formula	symmetry	theory	result
Hf$_{10}$CuSb$_5$	I422, #97	DFT (r2SCAN)	electrons per atom (filled shells, Hf 5d) 3.2; band centre from the Fermi level (filled shells, Hf 5d) -2.05 eV; electrons per atom (filled shells, Cu 3d) 9.6; band centre from the Fermi level (filled shells, Cu 3d) -3.36 eV; electrons per atom (filled shells, Sb 5s) 1.4; band centre from the Fermi level (filled shells, Sb 5s) -10.71 eV
SrHf$_4$(PO$_4$)$_6$	R$\bar{3}$, #148	DFT (r2SCAN)	electrons per atom (filled shells, Hf 5d) 1.7; band centre from the valence band top (filled shells, Hf 5d) -3.81 eV; electrons per atom (filled shells, P 3p) 1.0; band centre from the valence band top (filled shells, P 3p) -4.95 eV; electrons per atom (filled shells, O 2p) 5.0; band centre from the valence band top (filled shells, O 2p) -2.60 eV
W$_2$Co$_3$Rh$_3$	P$\bar{6}$m2, #187	DFT (r2SCAN)	electrons per atom (filled shells, W 5d) 4.9; band centre from the Fermi level (filled shells, W 5d) -3.34 eV; electrons per atom (filled shells, Co 3d) 7.7; band centre from the Fermi level (filled shells, Co 3d) -2.30 eV; electrons per atom (filled shells, Rh 4d) 8.2; band centre from the Fermi level (filled shells, Rh 4d) -3.54 eV
CeZr$_2$N$_4$	R$\bar{3}$m, #166	DFT (r2SCAN)	electrons per atom (filled shells, N 2p) 4.0; band centre from the valence band top (filled shells, N 2p) -2.42 eV